Simulation summary

- Hf9W4Co (P63/mmc), (10-10) surface, no spin: r2SCAN surface energy 2.28 J/m2
- Bi1 K3 O3 (I-43m, cubic), point defect Vac(O)^0, O-rich: r2SCAN formation energy 3.74 eV
- (1 0 1)-oriented Mo3 Si3 W2 surface (Ibam, orthorhombic): r2SCAN surface energy 2.42 J/m2
- O8 P2 Sr1 Ti1 (C2/c, monoclinic): G0W0 with the Bethe-Salpeter equation (from r2SCAN) computed optical gap by G0W0 and the Bethe-Salpeter equation 4.16 eV, energy of the lowest direct exciton by G0W0 and the Bethe-Salpeter equation 4.16 eV, computed binding energy of the exciton that the optical gap counts 1.39 eV; vs experimental value: O8 P2 Sr1 Ti1 (phase not stated): optical gap 3.6 eV (UV absorption edge, UV-Vis absorption)